silicon, substitutional germanium atom paired with a nitrogen interstitial defect (Ge_Si–N_i), q = 0, point group Cs
functional: DFT-r2SCAN
remark: further local modes may be missing
mean distance from N to 3 Si neighbours (for the defect's N, 64-site cell, one k-point): 1.751 Å
net spin moment: 1 μB